First-principles data

HSE06 hybrid DFT run on LuBiSe3 (Cmc21) finished: calculated energy band gap = 2.19 eV
r²SCANh run on KCuO2 (Cmcm) finished: calculated minimum direct band gap = 2.81 eV, crystal density = 3.27 g/cm3